Simulation summary

crystal; symmetry; case; functional; result
Pt2Se8SnZr; #1; (001) in-plane biaxial strain of -1%; rev-vdW-DF2; "strain-induced change in total energy 1.416 meV per atom; mean in-plane stress (negative in compression) -0.855 GPa"
Cr2B; Fddd; +4.5% uniaxial strain along [100], other dimensions held; GGA-PBEsol; "strain-induced change in total energy 31.00 meV per atom; longitudinal stress in uniaxial tension (+) or compression (−) 23.00 GPa"